First-principles data

We ran r²SCAN on Ge at the Σ11 (332)[1-10] symmetric tilt grain boundary in bcc Mo (one solute atom per 0.93 nm²) (remark: only its sign was checked against measurements) and found that its Rice-Wang change in the work of separation per solute atom (negative if embrittling) (solute at its most stable site on either fracture surface) is -1.26 eV and its change in the work of separation per area (solute at its most stable site on either fracture surface) is -0.22 J/m². We ran HSE06 ΔSCF on r²SCAN+rVV10 geometries on a C atom (in C6H16HfN2; bonded to 3 H and N; one of 2 alike) of the adsorbed product of the step O-H* + O-Hf(NEtMe)3* → (O)2Hf(NEtMe)2* + HNEtMe (earlier: Hf(NEtMe)4 binds at O-H and loses NEtMe as HNEtMe) on hydroxylated monoclinic ZrO2 (001) facet with 7.5 μ-OH groups per nm² (coverage 0.93 × 10¹⁴ cm⁻²) (remark: not checked against measurements; the product may have lower forms) and found that its core-level C 1s binding-energy shift (relative to C bonded to 3 H and N in gaseous Hf(NEtMe)4, a mean over 4 such atoms) is -0.07 eV. When iron on the gallium site next to boron on the gallium site in hexagonal gallium mononitride (spin magnetic moments of 4 and 5 μB in charge states +1 and 0, respectively) is calculated with HISS (remark: may be a broken-symmetry spin state; this method missed its lab check), the transition level above valence band (+1/0) is 0.71 eV and the transition level below conduction band (+1/0) is 3.35 eV. We ran transition-state theory with Eckart tunneling on PBE0-D3(BJ)//ωB97X-D3(BJ) on the metathesis reaction WBr5 + SiH2Cl2 → WBr4Cl + SiH2BrCl in the gas phase (remark: not checked against measurements; strong spin-orbit coupling is left out) and found that its log10 of the rate constant in cm³ molecule⁻¹ s⁻¹ (100 °C, high-pressure limit) is -23.8, its log10 of the rate constant in cm³ molecule⁻¹ s⁻¹ (200 °C, high-pressure limit) is -22.1, its log10 of the rate constant in cm³ molecule⁻¹ s⁻¹ (300 °C, high-pressure limit) is -20.9 and its log10 of the rate constant in cm³ molecule⁻¹ s⁻¹ (400 °C, high-pressure limit) is -20.1. We ran HSE06 on carbon on a lattice site next to arsenic on a lattice site in alpha-germanium (spin magnetic moments of 0 and 1 μB in charge states +1 and 0, respectively) (remark: a lower electronic state was found; the pair isn't bound at some charges; such barriers missed their lab check, and real ones can be far lower) and found that its classical capture barrier from the configuration-coordinate curves (hole capture at charge 0) is 0.05 eV. When a threefold-coordinated Si atom with one dangling bond and three O neighbours, near the interface between SiO2 and Si0.75Ge0.25(001) strained to the Si lattice (3.6 Å into the amorphous SiO2 from interface 2, total charge 0, reaction: Si-H + H2S → Si-SH + H2) is calculated with HISS (remark: one path at one site in one model; the products have a lower arrangement; not checked against measurements), the reverse barrier is 2.16 eV and the reaction energy (final less initial state) is -0.13 eV. We ran r²SCAN+rVV10 on a C atom (in C10H10O3Y; bonded to H, 2 C and Y; C-C 1.41 to 1.42 Å, C-Y 2.61 Å; one of 7 alike) of the adsorbed product of the step O-Y(C5H5)2* + O3 → O-Y(C5H5)(C5H5O3)* (earlier: YCp3 binds at O-H and loses Cp as CpH) on α-cristobalite SiO2(101) with 4.9 Q³ silanols/nm² (coverage 0.61 × 10¹⁴ cm⁻²) (remark: the product may have lower forms) and found that its bond length C-H is 1.08 Å and its height above the adsorbate-free surface's top heavy atom is 1.8 Å. When Sn substituting for one Al atom in the outermost atomic layer of Al-terminated NiAl(100) is calculated with BEEF-vdW on rescaled rev-vdW-DF2 geometries (remark: the same calculation in rev-vdW-DF2 missed its lab check on pure metals), the segregation energy (from the like site 5.7 Å deep, negative if this site is favored) is -2.03 eV. We ran CCSD(T)//ωB97X-D3(BJ) on the dissociation of gaseous MoCl5(NH2) into MoCl5 and NH2 (remark: not checked against measurements; some of this molecule's thresholds have a large triples correction) and found that its bond dissociation energy at 0 K is 1.62 eV. When an O atom (bonded to 1 Ga and 2 Zn; 3.02 Å from the defect) at interstitial H (charge -1; as a hydroxyl; nearest metals Zn at 2.3 Å, Zn at 2.4 Å, Zn at 2.6 Å, Zn at 2.7 Å and Ga at 3.0 Å) in Ga-Zn-O in the amorphous phase (Ga:Zn at. ratio 1:2) is calculated with HSE06 on r²SCAN geometries (remark: such values missed their lab check; a learned potential made the glass; metals trap two of the electrons, and in HSE06 such forms are almost never as stable as charge +1; includes a lasting rearrangement of the glass; the sign means little, as η is near 1), the quadrupole coupling C_Q of ¹⁷O is 4.76 MHz. When a free-standing (001) film of 6 cation layers cut from monoclinic (P21/c) HfO2 (2×1 cell, bare, doped with 1 N for O and 1 F for O per 53 Å² cell, dopants in the middle layers) is calculated with PBEsol on r²SCAN+rVV10 geometries (remark: not checked against measurements), the solution energy (taking up HF and NH3 and giving off H2O) is 1.829 eV per N and the magnitude of the change on doping in the vacuum-level step is 0.42 eV. We ran r²SCAN+rVV10 on the band of the bend of SiH bonded to two Ge and Si (mixed with the twist of SiH2 bonded to C and Si; 3 modes per cell) at the reacting site after the step SiH3CH3(g) → SiH2CH3* + H* (at the two atoms of one dimer (bare Si and bare Si)) on clean Si0.5Ge0.5(001)-2×1 (slab model with a cell area of 2.5 nm²) (remark: not checked against measurements; the product may have lower forms) and found that its infrared intensity (per cell, field normal to the surface) is 0.4 km/mol. When a missing zinc atom in zinc telluride in F-43m, cubic (spin magnetic moments of 1 and 0 μB in charge states -1 and -2, respectively) is calculated with HSE06 (remark: from an extrapolated curve; such values missed their lab check), the relaxation energy (charge -1, from the geometry of charge -2) is 0.11 eV and the Huang Rhys factor (charge -1, from the geometry of charge -2) is 10. When CoCp2 adsorbed on bare GaAs(110) (molecularly adsorbed at 0.74 per nm²) is calculated with rev-vdW-DF2//r²SCAN+rVV10 (remark: the same calculation in r2SCAN+rVV10 missed its lab check), the adsorption energy (negative if bound) is -0.91 eV. We ran r²SCAN on HSE06 geometries on a missing oxygen atom next to sulfur on the oxygen site in wurtzite zinc monoxide in P63mc, hexagonal (charge +1, spin 1/2, about Cs symmetry, nucleus: O with 4 Zn at 1.93 to 2.00 Å, 3.71 Å from the atom with the most spin, mean of 2 alike) (remark: this charge is never the stable one) and found that its quadrupole coupling eQVzz/h of ¹⁷O is -0.85 MHz and its net spin on the atom (in its Voronoi cell) is 0.023 electrons. We ran RPBE on molybdenum monophosphide in P-6m2, hexagonal (structure type WC, shear plane (0001), shear direction [2-1-10], other σ_ij = 0) (remark: past the first instability in r2SCAN) and found that its true shear stress (at 24.5% shear strain) is 25.0 GPa, its true shear stress (at 28% shear strain) is 25.2 GPa and its true shear stress (at 31.5% shear strain) is 24.5 GPa. When an O atom (bonded to 4 Zn; 3.12 Å from the defect) at an O vacancy (charge 0; the missing O was bonded to 1 In, 1 Ga and 2 Zn; nearest metals Zn at 1.6 Å, Zn at 1.6 Å, In at 2.0 Å, Ga at 2.3 Å and Zn at 3.3 Å) in amorphous phase of In-Ga-Zn-O with 2:1:3 cation stoichiometry is calculated with r²SCAN (remark: not checked against measurements; a learned potential made the glass; with the core hole its sign may differ), the initial-state O 1s binding-energy shift (relative to its element's mean in the defect-free film) is -0.18 eV and the initial-state O 1s binding-energy shift (relative to the same atom without the defect) is 0.24 eV. We ran RPBE//rev-vdW-DF2 on CH2CHCHC(ads) → CHCHCHC(ads) + H(ads) on RuAl(110) with mixed Al/Ru termination and found that its activation barrier from the adsorbed reactant is 0.36 eV. When the perovskite compound PbTiO3 ((111) orientation, film under 0% biaxial strain, in Cm, with pseudocubic a ≤ b ≤ c) is calculated with LDA (remark: not checked against measurements; the cell is polar, so this may be a frozen ferroelectric's response), the ionic polarization from formal charges is 44.6 μC/cm². We ran r²SCAN+rVV10//rev-vdW-DF2 on the surface reaction N2H4(ads) → 2 NH2(ads) on Ru(10-15) with 1.8 preadsorbed Cp ligands per nm² (periodic surface cell of 1.69 square nanometres) (remark: the same calculation in rev-vdW-DF2 missed its lab check on clean surfaces' barriers; any barrier to entering the layer is left out) and found that its energy of the transition state relative to the gas-phase reactant is -1.61 eV. We ran HSE06 on r²SCAN geometries on an added yttrium atom in amorphous SiOₓ at x = 1.5 (lowest-energy site per supercell, averaged over supercells) (remark: not checked against measurements; the glass is a bond-switching model) and found that its transition level above valence band (+3/+1) is 0.73 eV and its transition level above valence band (+1/0) is 2.65 eV. When an ordered monolayer of the phosphonic acid C7H9O3P (R-PO(OH)2 → RPO3H* + ½ H2, R = benzyl) on pristine (111) facet of Rh (surface density 4.6 molecules per nm², 2 in each cell) is calculated with BEEF-vdW on rev-vdW-DF2 geometries (remark: not checked against measurements), the reaction energy per molecule (from the uncoated surface and the gas, negative if favourable) is -0.86 eV and the work function of the uncoated surface is 5.36 eV. We ran LAK on r²SCAN geometries on an O atom (bonded to 2 In and 1 Ga; 2.82 Å from the defect) at interstitial H (charge -1; as H on metal; nearest metals Ga at 1.6 Å, Zn at 1.8 Å, Ga at 2.9 Å, Ga at 3.2 Å and In at 3.4 Å) in amorphous phase of In-Ga-Zn-O with 3:2:1 cation stoichiometry (remark: such values missed their lab check; a learned potential made the glass; usually not the lowest form at this charge) and found that its quadrupole coupling C_Q of ¹⁷O is 5.44 MHz. We ran LAK on r²SCAN geometries on bulk AlP (F-43m) in which 3.12% of the phosphorus sites are occupied by tellurium (impurity density 7.6×10²⁰ cm⁻³) (periodically repeated neutral dopants, lattice constants fixed at the undoped r2SCAN values, no SOC) (remark: the same calculation in HSE06 missed its lab check) and found that its optical effective mass (undoped host with as many electrons in rigid bands) is 0.450 m_e and its unscreened plasma energy (undoped host with as many electrons in rigid bands) is 1.53 eV.